crystal; space group; case; theory; remark; result
RbCoO6I; P312; neutral O interstitial, 27-atom cell; r2SCAN; -; "average DOS within approximately ±0.4 eV of the Fermi level 0.096 states/eV per atom; spin polarization near the Fermi level -75.32 %; net magnetic moment of the simulation cell (spin only) 3 μ_B; largest local magnetic moment (spin contribution) 0.761 μ_B"
Pd8Si2P; C2/m; -; HSE06; -; average DOS within approximately ±0.4 eV of the Fermi level 0.254 states/eV per atom
MgPd₅Zn₂ intermetallic; I4/mmm; -; GAM; -; average DOS within approximately ±0.4 eV of the Fermi level 0.246 states/eV per atom
Nb₃V₂CN₄; P3m1; -; r2SCAN; -; average DOS within approximately ±0.4 eV of the Fermi level 0.381 states/eV per atom
barium palladium antimonide BaPd₂Sb₂; P4/nmm; point defect Bi_Sb (4-fold site), 1 in 12; PBEsol; doubtful: it relaxed to a cell whose proportions differ from the given one's by over 8%; average DOS within approximately ±0.4 eV of the Fermi level 0.510 states/eV per atom
TiCoPtGa; R3m; Al substituting for Ga, 1 in 8; PBEsol; -; "average DOS within approximately ±0.4 eV of the Fermi level 0.519 states/eV per atom; net magnetic moment of the simulation cell (spin only) 0.006 μ_B; largest local magnetic moment (spin contribution) 1.268 μ_B"
Ti₃Ni₄ intermetallic; R3̄; point defect Hf_Ti, 1 in 12; HSE06; -; average DOS within approximately ±0.4 eV of the Fermi level 0.482 states/eV per atom
PtMn; P4/mmm; W substituting for Mn, 1 in 16; WC; not the ground state; "average DOS within approximately ±0.4 eV of the Fermi level 0.787 states/eV per atom; spin polarization near the Fermi level 10.97 %; net magnetic moment of the simulation cell (spin only) 58.92 μ_B; largest local magnetic moment (spin contribution) 3.639 μ_B"
WPt12Cu3; P4/mmm; Ni substituting for Pt (site 5 of 5), 8.33% Ni; HSE06; -; "average DOS within approximately ±0.4 eV of the Fermi level 0.495 states/eV per atom; spin polarization near the Fermi level 0.84 %; net magnetic moment of the simulation cell (spin only) 1.897 μ_B; largest local magnetic moment (spin contribution) 1.355 μ_B"
Nb₃Au₂ intermetallic; I4/mmm; point defect Li_Au, 1 in 10; r²SCAN+D3(BJ)-ATM+SOC; -; average DOS within approximately ±0.4 eV of the Fermi level 0.614 states/eV per atom
Fe₅Co₆Al intermetallic; C2/m; -; PBEsol; -; "average DOS within approximately ±0.4 eV of the Fermi level 0.769 states/eV per atom; spin polarization near the Fermi level -54.65 %; largest local magnetic moment (spin contribution) 2.781 μ_B"
strontium copper manganese selenide SrCuMnSe₃; Cmcm; -; PBEsol; -; "average DOS within approximately ±0.4 eV of the Fermi level 0.361 states/eV per atom; spin polarization near the Fermi level 76.24 %; largest local magnetic moment (spin contribution) 3.832 μ_B"
MoAl5; P6322; In substituting for Mo, 1 in 8; r²SCAN+SOC; -; average DOS within approximately ±0.4 eV of the Fermi level 0.275 states/eV per atom
Ca₂Cu₄Si₃P; P4mm; point defect Si_P⁰, 40-atom cell; r²SCAN+D4; -; average DOS within approximately ±0.4 eV of the Fermi level 0.262 states/eV per atom
Nb₆NiAu intermetallic; Pm3̄; point defect Co_Ni, 1 in 4; PBEsol; -; average DOS within approximately ±0.4 eV of the Fermi level 1.151 states/eV per atom
scandium hafnium bismuth arsenide Sc₄Hf₄Bi₃As; I4mm; -; EV93; -; average DOS within approximately ±0.4 eV of the Fermi level 0.802 states/eV per atom
AgAl₅ intermetallic; P3m1; -; r²SCAN+SOC; -; average DOS within approximately ±0.4 eV of the Fermi level 0.343 states/eV per atom
TiMo2Al8; Cm; -; HSE06; -; average DOS within approximately ±0.4 eV of the Fermi level 0.296 states/eV per atom
ZrTi₂Al₅ intermetallic; I4/mmm; point defect Si_Al (next to 8 Al and 4 Zr), 1 in 25; HSE06; -; average DOS within approximately ±0.4 eV of the Fermi level 0.364 states/eV per atom
Hf₆CN₅; Cmmm; -; TASK; -; average DOS within approximately ±0.4 eV of the Fermi level 0.240 states/eV per atom
Ru2Co5Ni3; P3m1; Fe substituting for Co (next to 9 Co and 3 Ru), 20% Fe; r2SCAN; -; "average DOS within approximately ±0.4 eV of the Fermi level 0.977 states/eV per atom; spin polarization near the Fermi level -37.80 %; largest local magnetic moment (spin contribution) 2.763 μ_B"
titanium nitride Ti₆N; P3̄1m; point defect V_N⁰, 28-atom cell; HISS; -; average DOS within approximately ±0.4 eV of the Fermi level 0.435 states/eV per atom
zirconium titanium nitride Zr₂Ti₅N₇; I4/mmm; point defect W_Ti (site 3 of 3), 10% W; v2-sregTM; -; average DOS within approximately ±0.4 eV of the Fermi level 0.405 states/eV per atom
tantalum tungsten tin sulfide TaW₂SnS₈; -; point defect V_S⁰ (next to 1 Ta and 2 W) in a sheet, 36-atom cell; r2SCAN; -; average DOS within approximately ±0.4 eV of the Fermi level 0.328 states/eV per atom
vanadium molybdenum germanide V₂MoGe₆; C222; -; PBEsol; -; average DOS within approximately ±0.4 eV of the Fermi level 0.482 states/eV per atom
PdAu₃In₂ intermetallic; C2/m; -; PBEsol; -; average DOS within approximately ±0.4 eV of the Fermi level 0.314 states/eV per atom
nickel silicide Ni₅Si₃; P6₃/mcm; point defect V_Ni⁰ (5-fold site), 32-atom cell; r²SCAN+rVV10; doubtful: the average over energy may be far from the value at the Fermi level itself, and can even change the other way; average DOS within approximately ±0.4 eV of the Fermi level 0.358 states/eV per atom
Ca3AuAl3Ge2; P31m; neutral Al-on-Ca antisite, 27-atom cell; r2SCAN; -; average DOS within approximately ±0.4 eV of the Fermi level 0.226 states/eV per atom
NbBSe; R3̄m; -; LAK; doubtful; average DOS within approximately ±0.4 eV of the Fermi level 0.172 states/eV per atom
Rh₃NiGa₂ intermetallic; P4/mmm; point defect Sn_Ga, 1 in 8; r2SCAN; -; "average DOS within approximately ±0.4 eV of the Fermi level 0.542 states/eV per atom; spin polarization near the Fermi level -46.26 %; net magnetic moment of the simulation cell (spin only) 6.464 μ_B; largest local magnetic moment (spin contribution) 0.979 μ_B"
Nb₂GaC MAX phase; -; point defect Ge_Ga, 1 in 8; r²SCAN+SOC; -; average DOS within approximately ±0.4 eV of the Fermi level 0.400 states/eV per atom
Ir3PtAl4; P4/mmm; neutral Ir vacancy (next to 8 Al, 5 Ir and 1 Pt), 32-atom cell; PBEsol; -; average DOS within approximately ±0.4 eV of the Fermi level 0.253 states/eV per atom